An ultrathin sheet of YAsSe2Te was studied in DFT-PBE, where its calculated minimum direct energy gap equals 1.268 eV.
Within DFT-PBEsol, SiO2 in P1 (-3.6% biaxial strain in the (001) plane, other dimensions held) (remark: doubtful) is found to have a harmonic average of the effective mass of holes over crystal directions of 4.629 m0 and a strain energy Es of 16.04 meV/atom.
Within DFT-PBE, TiHfBa2O6 in Fm-3m is found to have a calculated E_gap of 2.40 eV. Experiment gives BaHf0.5Ti0.5O3 (alloy, amorphous) an optical gap of 4.6 eV (film, spectroscopic ellipsometry).
GaSbPAs in R3m was studied in MACE-MPA-0 (machine-learned potential), where its C11 equals 68.85 GPa, its C12 equals 20.36 GPa, its C13 equals -5.54 GPa, its C33 equals 20.01 GPa and its C44 equals -15.39 GPa.